Simulation summary

PBEsol run on Ta3NbZn12 in P-6m2 finished: density of states within about 0.4 eV of the Fermi level = 0.527 states/eV per atom, highest zone-centre vibration of the computed cell = 232.1 cm⁻¹, energy of mixing from TaZn3 and NbZn3 in the P-6m2 structure = 1.257 meV/atom
PBEsol run on hexagonal Sn4Zr5 in P63/mcm, Pb-for-Sn substitution (8-fold site), Pb doping level: 6.25% finished: density of states within about 0.4 eV of the Fermi level = 0.594 states/eV per atom
r2SCAN run on Ru5Ni2Al7 in P4/mmm, Co substituting for Ru (next to 8 Al, 2 Ni and 4 Ru), 10% Co finished: density of states within about 0.4 eV of the Fermi level = 0.497 states/eV per atom
PBEsol run on cubic RuMn4W in F-43m, Mo-for-W substitution, site fraction 1/4 (remark: doubtful: the average over energy may be far from the value at the Fermi level itself, and can even change the other way) finished: density of states within about 0.4 eV of the Fermi level = 1.279 states/eV per atom
optB88-vdW run on Ca3TlN in Pm-3m finished: density of states within about 0.4 eV of the Fermi level = 0.699 states/eV per atom
PBEsol run on orthorhombic Cu5Pt5Ba2 in Pmmm finished: density of states within about 0.4 eV of the Fermi level = 0.410 states/eV per atom
HSE12s run on Ti3Ta2Ru4Co in P4mm, neutral Ti vacancy (next to 4 Co, 4 Ru, 1 Ta and 5 Ti), 40-atom cell finished: density of states within about 0.4 eV of the Fermi level = 0.515 states/eV per atom
vdW-DF2 run on rhombohedral SnSbAs2 in R3m, Al-for-Sn substitution, site fraction 1/7 finished: density of states within about 0.4 eV of the Fermi level = 0.486 states/eV per atom
HSE06 run on rhombohedral Au4Ca3 in R-3, Zn-for-Au substitution (site 1 of 3), site fraction 1/16 finished: density of states within about 0.4 eV of the Fermi level = 0.367 states/eV per atom
PBEsol run on rock-salt InAs in Fm-3m, Ge-for-As substitution, site fraction 1/16 finished: density of states within about 0.4 eV of the Fermi level = 0.537 states/eV per atom
HSE06 run on monoclinic VW3S5Se3 in Pm, neutral W-site vacancy (site 3 of 3), 24-atom supercell finished: density of states within about 0.4 eV of the Fermi level = 0.245 states/eV per atom
PBEsol run on tetragonal ZnPd3Sc4 in P4/mmm, neutral Pd-site vacancy (next to 5 Pd, 8 Sc and 1 Zn), 32-atom supercell finished: density of states within about 0.4 eV of the Fermi level = 0.794 states/eV per atom